r²SCAN predicts that an interstitial H atom paired with Mg incorporated on the Ga sublattice in hexagonal gallium(III) nitride (charge 0, atom: N with 1 H at 1.03 Å, 3 Ga at 2.02 to 2.03 Å and 1 Mg at 2.16 Å, 1.0 Å from the defect) has a net Bader charge on N in the ground state of -1.64 e and a change in N Bader charge relative to the perfect crystal of -0.03 e.
r²SCAN on r²SCAN+rVV10 geometries gives a surface N atom (bonded to 2 H and Al, and to Al of the adsorbate; donating 2 H bonds to N; level with the adsorbate-free surface's top heavy atom; one of 2 alike) beside the adsorbed product of the step N-H* + AlBr3 → N-AlBr2* + HBr on (10-10) surface of AlN with one NH<sub>2</sub> group bound to each outermost aluminum atom and one hydrogen atom to each outermost nitrogen atom (coverage 1.08 × 10¹⁴ cm⁻²) (remark: the product may have lower forms) a N Bader charge (ground state) of -1.73 e, a N Bader charge (core-hole state, incl. hole charge) of -1.50 e and a range of initial-state N 1s core-level shifts among like atoms (max − min) of 0.10 eV.
r²SCAN on r²SCAN+rVV10 geometries gives an N atom (in C10H29N4Ta; bonded to H, 2 C and Ta; donating an H bond to O; one of 2 alike) of reacted Ta(NtBu)(NMe2)3 (turned into C10H29N4Ta (with H2 from the slab, on O)) on (101) surface of α-cristobalite SiO<sub>2</sub> with a single-silanol density of 4.9 nm⁻² (coverage 0.61 × 10¹⁴ cm⁻²) (remark: other products may be lower) a N Bader charge (ground state) of -1.25 e, a N Bader charge (core-hole state, incl. hole charge) of -1.21 e, an adsorbate's uptake of Bader electrons in response to core ionisation (overstates the charge transfer) of 0.11 and a range of initial-state N 1s core-level shifts among like atoms (max − min) of 0.31 eV.
r²SCAN on r²SCAN+rVV10 geometries predicts that an N atom (in C3H8N; bonded to 2 C, and to Ti of the surface) of the adsorbed product of the step Hf(NEtMe)4 → Hf(NEtMe)3* + NEtMe* on pristine TiN(100) (coverage 0.86 × 10¹⁴ cm⁻²) (remark: the product may have lower forms) has a N Bader charge (ground state) of -1.24 e.
r²SCAN on r²SCAN+rVV10 geometries predicts that a surface N atom (bonded to 2 H and Si, and to Hf of the adsorbate; 0.2 Å above the adsorbate-free surface's top heavy atom) beside the adsorbed product of the step N-H* + Hf(OtBu)4 → N-Hf(OtBu)3* + tBuOH on (0001)-oriented β-Si<sub>3</sub>N<sub>4</sub> with surface concentrations of 6.0 × 10¹⁴ NH<sub>2</sub>/cm² and 6.0 × 10¹⁴ NH/cm² (coverage 0.67 × 10¹⁴ cm⁻²) (remark: the product may have lower forms) has a N Bader charge (ground state) of -1.62 e and a N Bader charge (core-hole state, incl. hole charge) of -1.45 e.
r²SCAN on r²SCAN+rVV10 geometries gives an N atom (in C11H24N3Zr; bonded to H, 2 C and Zr; donating an H bond to O) of reacted ZrCp(NMe2)3 (turned into C11H24N3Zr (with H from the slab, on Ga and O)) on a-InGaZnO<sub>4</sub> functionalized with OH at 6.9 groups/nm² (coverage 0.86 × 10¹⁴ cm⁻²) (remark: one small patch, and a learned potential made the glass; the surface is metastable, as it has a lower form; other products may be lower) a N Bader charge (ground state) of -1.26 e, a N Bader charge (core-hole state, incl. hole charge) of -1.22 e and an adsorbate's uptake of Bader electrons in response to core ionisation (overstates the charge transfer) of 0.13.
r²SCAN on r²SCAN+rVV10 geometries gives an N atom (in FN; bonded to F, and to 2 Si of the surface) of reacted NF3 (split into FN (on Si) and 2 × F (on Si)) on H-covered Si(100)-p(2×1) with all dimers doubly occupied (one H per dimer Si) (coverage 0.85 × 10¹⁴ cm⁻²) (remark: other products may be lower) a N Bader charge (ground state) of -1.23 e.
r²SCAN on r²SCAN+rVV10 geometries gives an N atom (bonded to 2 C and Ti; one of 2 alike) of intact adsorbed Ti(NMe2)4 on Ru(0001)-p(2×2)-O (θ = 1/4, hcp sites) (coverage 0.99 × 10¹⁴ cm⁻²) a N Bader charge (ground state) of -1.25 e, a N Bader charge (core-hole state, incl. hole charge) of -1.19 e, an adsorbate's uptake of Bader electrons in response to core ionisation (overstates the charge transfer) of 0.69 and a range of initial-state N 1s core-level shifts among like atoms (max − min) of 0.12 eV.
r²SCAN predicts that N incorporated on the O sublattice in monoclinic HZO in Pc, monoclinic (polar orthorhombic phase, Hf and Zr in alternate (001) planes, charge +1, on the O site with 2 Hf at 2.04 to 2.13 Å and 1 Zr at 2.17 Å, atom: N with 1 O at 1.54 Å, 2 Hf at 2.15 to 2.20 Å and 2 Zr at 2.29 to 2.91 Å, part of the defect) has a net Bader charge on N in the ground state of -0.98 e.
r²SCAN predicts that a missing O atom paired with N incorporated on the O sublattice in tetragonal hafnium orthosilicate in I4<sub>1</sub>/amd, tetragonal (charge +1, atom: N with 1 Si at 1.63 Å and 2 Hf at 2.15 Å, part of the defect) has a net Bader charge on N in the ground state of -1.96 e.
r²SCAN gives B on Si's site next to a vacancy of O in Si2N2O in Cmc21 (charge +1) (remark: the vacancy's electrons may be shared out unevenly) a q<sub>Bader</sub>(N) for one atom 1.8 Å from the defect center of -2.27 e, a N Bader charge averaged over 2 atoms located 1.9 Å from the center of the defect of -2.26 e, a q<sub>Bader</sub>(Si) for one atom 2.9 Å from the defect center of 3.13 e, a Si Bader charge averaged over 2 atoms located 3.0 Å from the center of the defect of 3.12 e, a q<sub>Bader</sub>(Si) for one atom 3.1 Å from the defect center of 3.12 e and a Si QTAIM charge (single atom, 3.2 Å from the defect centre, lower-valued of 2 site types there) of 2.95 e.
r²SCAN on r²SCAN+rVV10 geometries predicts that an N atom (bonded to 2 C and Sn; one of 2 alike) of intact adsorbed Sn(NMe2)4 on clean Rh(111) (coverage 1.01 × 10¹⁴ cm⁻²) (remark: partly dissociated, with a bond stretched by over 18%; at best metastable, as a reacted form is lower) has a N Bader charge (ground state) of -1.27 e, a N Bader charge (core-hole state, incl. hole charge) of -1.19 e and an adsorbate's uptake of Bader electrons in response to core ionisation (overstates the charge transfer) of 0.70.
r²SCAN gives N incorporated on the S sublattice paired with N incorporated on the S sublattice in 2H-tungsten disulphide in P6<sub>3</sub>/mmc, hexagonal (2H polytype, at the measured lattice, charge 0, atom: N with 3 W at 2.01 to 2.02 Å, part of the defect) a net Bader charge on N in the ground state of -1.21 e.
r²SCAN gives a missing B atom in cubic boron nitride in F-43m, cubic (charge -3, atom: N with 3 B at 1.46 Å, 1.7 Å from the defect) a net Bader charge on N in the ground state of -2.20 e and a change in N Bader charge relative to the perfect crystal of -0.01 e.
r²SCAN on r²SCAN+rVV10 geometries gives an N atom (bonded to 2 C and Al) of intact adsorbed Al(NMe2)3 on pristine RuAl(110) (coverage 1.00 × 10¹⁴ cm⁻²) a N Bader charge (ground state) of -1.47 e, a N Bader charge (core-hole state, incl. hole charge) of -1.30 e and an adsorbate's uptake of Bader electrons in response to core ionisation (overstates the charge transfer) of 0.76.
r²SCAN on r²SCAN+rVV10 geometries gives an N atom (in H4NSi2; bonded to 2 Si, and to Ta of the surface) of reacted trisilylamine (split into SiH2 (on N and Ta), 3 × H (on Ta) and H4NSi2 (on N and Ta)) on clean, distorted cubic TaN(100) surface (coverage 0.65 × 10¹⁴ cm⁻²) (remark: the thin slab distorts; the surface is metastable, as it has a lower form; other products may be lower) a N Bader charge (ground state) of -2.13 e, a N Bader charge (core-hole state, incl. hole charge) of -1.65 e and an adsorbate's uptake of Bader electrons in response to core ionisation (overstates the charge transfer) of 0.54.
r²SCAN on r²SCAN+rVV10 geometries predicts that an N atom (bonded to N and O) of intact adsorbed N2O on Ir(111) with a quarter monolayer of O adsorbed at fcc hollows in a (2×2) pattern (coverage 0.98 × 10¹⁴ cm⁻²) (remark: at best metastable, as a reacted form is lower) has a N Bader charge (ground state) of 0.06 e, a N Bader charge (core-hole state, incl. hole charge) of -0.36 e and an adsorbate's uptake of Bader electrons in response to core ionisation (overstates the charge transfer) of 0.93.
r²SCAN on r²SCAN+rVV10 geometries gives an N atom (bonded to 2 C and Sn; one of 4 alike) of gaseous tetrakis(dimethylamido)tin (Sn(NMe2)4) (isolated molecule) a N Bader charge (ground state) of -1.28 e and a N Bader charge (core-hole state, incl. hole charge) of -1.18 e.
r²SCAN predicts that an interstitial N atom in cubic purple gold in Fm-3m, cubic (other low-energy N position, 3 Al + 1 Au coordination, distance to nearest ideal Al site 1.51 Å) has a net Bader charge of nitrogen of -2.04 e and a nitrogen atomic volume V from Bader partitioning of 15.4 Å^3.
r²SCAN on r²SCAN+rVV10 geometries gives an N atom (bonded to 2 C and Si, and to Co of the surface; one of 2 alike) of intact adsorbed SiMe2(NMe2)2 on clean Co(0001) (coverage 1.19 × 10¹⁴ cm⁻²) (remark: the hole is probably overscreened in this small cell) a N Bader charge (core-hole state, incl. hole charge) of -1.31 e and an adsorbate's uptake of Bader electrons in response to core ionisation (overstates the charge transfer) of 0.44.
r²SCAN on r²SCAN+rVV10 geometries predicts that an N atom (bonded to 2 H and C) of gaseous aniline (isolated molecule) has a N Bader charge (ground state) of -1.25 e and a N Bader charge (core-hole state, incl. hole charge) of -1.22 e.
r²SCAN predicts that N diffusing interstitially in cubic tantalum monocarbide in Fm-3m, cubic (rate-limiting transition state for 3D diffusion, N with 4 C and 4 Ta neighbors) has a net Bader charge of nitrogen of -1.30 e and a nitrogen atomic volume V from Bader partitioning of 7.4 Å^3.
r²SCAN on r²SCAN+rVV10 geometries gives an N atom (in C8H21N2Si; bonded to 2 C and Si, and to Si of the surface; one of 2 alike) of reacted SiH2(NEt2)2 (split into C8H21N2Si (on Co and Si) and H (on Co)) on clean Si-Co-Si trilayer-terminated CoSi<sub>2</sub>(111) (coverage 0.91 × 10¹⁴ cm⁻²) (remark: other products may be lower) a N Bader charge (ground state) of -1.58 e, a N Bader charge (core-hole state, incl. hole charge) of -1.36 e and an adsorbate's uptake of Bader electrons in response to core ionisation (overstates the charge transfer) of 0.57.
r²SCAN predicts that a missing O atom paired with N incorporated on the O sublattice in sapphire (aluminium oxide) (charge +3, atom: N with 1 O at 1.56 Å and 2 Al at 1.80 Å, part of the defect) has a net Bader charge on N in the ground state of -1.32 e.